{"compound": "W2P3", "space_group": "C2/m, #12", "system": "(100) surface, t_film = 10.4 Å", "method": "r2SCAN", "surface energy [J/m2]": 1.11}
{"compound": "Fe2Co3Ni2", "space_group": "C2/m, #12", "system": "(100) surface, t_film = 11.5 Å", "method": "TM", "remark": "doubtful: it includes the strain energy of another functional's geometry", "surface energy [J/m2]": 3.10}
{"compound": "MnFe3", "space_group": "P63/mmc, #194", "system": "(0001) surface, t_film = 5.8 Å", "method": "TM", "remark": "doubtful: it includes the strain energy of another functional's geometry", "surface energy [J/m2]": 2.40}
{"compound": "SrAs", "space_group": "P-6m2", "system": "(11-20) surface, 9.6 Å film", "method": "PBEsol", "surface energy [J/m2]": 0.83}
{"compound": "Nb5CrMn4", "space_group": "P4/mmm, #123", "system": "(101) surface, t_film = 11.9 Å", "method": "HSEsol", "remark": "doubtful: it includes the strain energy of another functional's geometry", "surface energy [J/m2]": 1.95}
{"compound": "Nb2Te3", "space_group": "C2/m, #12", "system": "(100) surface, t_film = 6.2 Å", "method": "r2SCAN", "remark": "doubtful: the reference from which the result counts may be unsound", "surface energy [J/m2]": 0.06}
{"compound": "PrAgPb", "space_group": "P63mc", "system": "(10-10) surface, 8.4 Å film", "method": "PET-OMat-S (machine-learned potential)", "remark": "not the ground state", "surface energy [J/m2]": 0.95}
{"compound": "LaSO", "space_group": "Cmce, #64", "system": "(110) surface, t_film = 5.4 Å", "method": "PBEsol", "surface energy [J/m2]": 0.96}